DFT results

Calculations on PbZrO3 (Pbam) (+3% biaxial strain in the (001) plane, other dimensions held) with r2SCAN meta-GGA yield a calculated direct gap Eg,dir of 3.343 eV.